DFT results

GFN1-xTB (tight binding) run on NbW₃S₈ in No. 187 finished: volume = 16.9 Å³/atom
DFT-LDA run on TiPtSi2 in Pmmm finished: density of states within about 0.4 eV of the Fermi level = 0.563 states/eV per atom